DFT results

| crystal | space group | functional | result |
|---|---|---|---|
| Ca2 O5 Te1 | P21/c | HSE06 | calculated least direct gap 4.57 eV; calculated band gap with spin-orbit coupling 4.53 eV; calculated least direct gap with spin-orbit coupling 4.57 eV |
| CsDyS2 | R-3m | r2SCAN+rVV10 | shear modulus 29.4 GPa; Young's modulus 73.3 GPa; Poisson ratio 0.25; density 5.23 g/cm³; hydrostatic bulk modulus 48.3 GPa; universal anisotropy index 0.64 |
| O8 P2 Ta1 | Pnma | r2SCAN shifted to the HSE06 gap | electronic permittivity 5.38; birefringence at long wavelengths 1.010; birefringence at 589 nm 1.115; onset of direct absorption at 1 per μm 1.07 eV; calculated onset above band gap 0.00 eV; onset of direct absorption at 10 per μm 1.10 eV |
| O9 P2 U2 | Cmce | r2SCAN+U | electron mass (along b) 18 m_e; electron mass (along a) 28 m_e |
| ScSAt | Pmmn | r2SCAN shifted to the HSE06 gap with spin–orbit coupling | refractive index at 589 nm (along a) 3.38; refractive index at 589 nm (along b) 2.75; refractive index at 589 nm (along c) 2.87 |
| Cs1 I6 Mg1 Sc1 | P312 | r2SCAN+rVV10 | energy above hull 59 meV/atom; cohesive energy 3.13 eV/atom; density 3.88 g/cm³; formation energy with spin-orbit coupling -1.392 eV/atom |
| SrPd5Sb3 | Cmcm | r2SCAN | plasma frequency 2.94 eV; rms Fermi velocity 4.22 ×10⁵ m/s; resistivity times mean free path 26.2 ×10⁻¹⁶ Ω m²; lowest plasma frequency 2.46 eV; highest plasma frequency 3.43 eV; resistivity times mean free path along best axis 21.1 ×10⁻¹⁶ Ω m² |
| Ag1 Eu1 Gd1 Te3 | P21/m | r2SCAN+rVV10 | site moments (Eu) 6.89 μB; site moments (Gd) 7.04 μB |